First-principles data

We ran r2SCAN meta-GGA on a Zn atom (bonded to 4 O; 3.94 Å from the defect) at an O vacancy with one H 2.8 Å away (charge -1; as H on metal; the missing O was bonded to 1 Ga and 2 Zn; the metals nearest to the vacant site are Zn at 1.5 Å, Ga at 1.6 Å, Zn at 1.9 Å, Zn at 3.2 Å and Zn at 3.5 Å) in amorphous Ga-Zn oxide (Ga:Zn = 1:5) (remark: not checked against measurements; a learned potential made the glass; metals trap two of the electrons, and in HSE06 such forms are almost never as stable as charge +1; without the cell's charged background, about 0.2 eV higher per unit of positive charge; with the core hole its sign may differ) and found that its initial-state Zn 1s core-level binding energy shift relative to the Zn average in the defect-free film is -0.15 eV and its ΔE_B(Zn 1s, initial state) with respect to the same site in the defect-free cell is 0.16 eV.

We ran r2SCAN meta-GGA on a Zn atom (bonded to 3 O; 3.77 Å from the defect) at an O vacancy holding two H (charge +2; as one H on metal and a hydroxyl; the missing O was bonded to 3 In and 1 Zn; nearest metals In at 2.1 Å, In at 2.1 Å, Zn at 2.5 Å, In at 2.6 Å and Zn at 3.2 Å) in amorphous mixed oxide of indium, gallium and zinc in the atomic proportions 2:1:3 (remark: not checked against measurements; a learned potential made the glass; without the cell's charged background, about 0.2 eV higher per unit of positive charge; with the core hole its sign may differ) and found that its initial-state Zn 1s core-level binding energy shift relative to the Zn average in the defect-free film is 1.09 eV and its ΔE_B(Zn 1s, initial state) with respect to the same site in the defect-free cell is 0.10 eV.

When a Zn atom (bonded to 4 O; 3.67 Å from the defect) at an O vacancy with one H 3.8 Å away (charge -1; as H on metal; the missing O was bonded to 2 Ga and 1 Zn; the metals nearest to the vacant site are Zn at 1.7 Å, Ga at 1.8 Å, Zn at 2.1 Å, Zn at 2.4 Å and Zn at 2.8 Å) in gallium zinc oxide (amorphous, 1 Ga per 2 Zn) is calculated with r2SCAN meta-GGA (remark: not checked against measurements; a learned potential made the glass; metals trap two of the electrons, and in HSE06 such forms are almost never as stable as charge +1; without the cell's charged background, about 0.2 eV higher per unit of positive charge; with the core hole its sign may differ), the initial-state Zn 1s core-level binding energy shift relative to the Zn average in the defect-free film is 0.04 eV and the ΔE_B(Zn 1s, initial state) with respect to the same site in the defect-free cell is -0.11 eV.

We ran r2SCAN meta-GGA on a Zn atom (bonded to 4 O; 3.24 Å from the defect) at an O vacancy holding one H (charge +1; as H on metal; the missing O was bonded to 2 In and 2 Zn; nearest metals Zn at 2.0 Å, Zn at 2.0 Å, In at 2.2 Å, In at 2.9 Å and Zn at 3.2 Å) in amorphous In-Zn oxide (In:Zn = 1:5) (remark: not checked against measurements; a learned potential made the glass; without the cell's charged background, about 0.2 eV higher per unit of positive charge; with the core hole its sign may differ) and found that its initial-state Zn 1s core-level binding energy shift relative to the Zn average in the defect-free film is 0.25 eV and its ΔE_B(Zn 1s, initial state) with respect to the same site in the defect-free cell is -0.23 eV.

When a Zn atom (bonded to 3 O; to 4 O without the defect; 2.41 Å from the defect) at an O vacancy (charge 0; the missing O was bonded to 1 In and 3 Zn; nearest metals Zn at 1.7 Å, In at 2.4 Å, Zn at 2.4 Å, Zn at 2.7 Å and Zn at 3.0 Å) in indium zinc oxide (amorphous, 1 In per 2 Zn) is calculated with r2SCAN meta-GGA (remark: not checked against measurements; a learned potential made the glass; with the core hole its sign may differ), the initial-state Zn 1s core-level binding energy shift relative to the Zn average in the defect-free film is 0.95 eV and the ΔE_B(Zn 1s, initial state) with respect to the same site in the defect-free cell is 0.85 eV.

We ran r2SCAN meta-GGA on a Zn atom (bonded to 4 O; 2.32 Å from the defect) at interstitial H (charge +1; as a hydroxyl; nearest metals Zn at 2.3 Å, Zn at 2.4 Å, In at 2.7 Å, Zn at 2.9 Å and Zn at 3.2 Å) in amorphous In-Zn oxide (In:Zn = 1:3) (remark: not checked against measurements; a learned potential made the glass; includes a lasting rearrangement of the glass; without the cell's charged background, about 0.2 eV higher per unit of positive charge; with the core hole its sign may differ) and found that its initial-state Zn 1s core-level binding energy shift relative to the Zn average in the defect-free film is 0.19 eV and its ΔE_B(Zn 1s, initial state) with respect to the same site in the defect-free cell is 0.03 eV.